{"formula": "glassy InGaZnO4", "case": "O atom (bonded to 1 Ga and 2 Zn; 1.80 Å from the defect) at interstitial H (charge -1; as a hydroxyl; nearest metals Zn at 2.1 Å, Ga at 2.4 Å, In at 2.5 Å, Zn at 2.6 Å and Zn at 2.7 Å)", "xc": "r2SCAN meta-GGA", "remark": "such values missed their lab check; a learned potential made the glass; metals trap two of the electrons, and in HSE06 such forms are almost never as stable as charge +1; includes a lasting rearrangement of the glass", "¹⁷O quadrupole coupling C_Q (eQV_zz/h) [MHz]": 5.06, "electric-field-gradient (EFG) asymmetry η": 0.53}